4H-carborundum, Mg–H complex (Mg_Si–H_i), 4H polytype, charge 0, spin 1/2, on the quasi-cubic site of Si, about C1 symmetry, nucleus: C with 3 Si at 1.82 to 1.84 Å and 1 Mg at 2.06 Å, 3.5 Å from the atom with the most spin by DD-PBE0 on HSE06 geometries => A_iso(¹³C) 10.4 MHz, dipolar part of the ¹³C hyperfine interaction, (A∥ − A_iso)/2 13.4 MHz, net unpaired spin inside the atomic Voronoi polyhedron 0.129 electrons